trigonal W3Mn8Al in P3m1 by r2SCAN meta-GGA → highest spin moment in any atom-centred sphere 2.62 μ_B
orthorhombic Ti3Pd2Cu in Cmmm by r2SCAN meta-GGA → highest spin moment in any atom-centred sphere 0.65 μ_B
tetragonal LaY4Mg in P4/mmm by r2SCAN meta-GGA → highest spin moment in any atom-centred sphere 0.30 μ_B
orthorhombic BaCoGe in Cmme by r2SCAN+rVV10 → highest spin moment in any atom-centred sphere 1.44 μ_B
monoclinic Cs2Li2PuO4 in C2/m by r2SCAN+U → highest spin moment in any atom-centred sphere 3.57 μ_B
K2Cu2PaTe4 in C2/m by r2SCAN+rVV10 → highest spin moment in any atom-centred sphere 1.07 μ_B
monoclinic V3CS3 in P21/m by r2SCAN meta-GGA → highest spin moment in any atom-centred sphere 0.99 μ_B
orthorhombic CsU2O6 in Imma by r2SCAN+U → highest spin moment in any atom-centred sphere 0.90 μ_B, average spin splitting within 1 eV below the valence band maximum 0.001 eV, splitting between spin-up and spin-down bands averaged over the bottom 1 eV of empty states 0.012 eV, stabilization energy of the best altermagnetic state over the best competing magnetic state 0.0 meV per magnetic atom